Simulation summary

crystal, space group, theory, remark, formation energy [eV per atom]
rhombohedral PtTe, R-3m, PBEsol, doubtful: it includes the strain energy of another functional's geometry, -0.26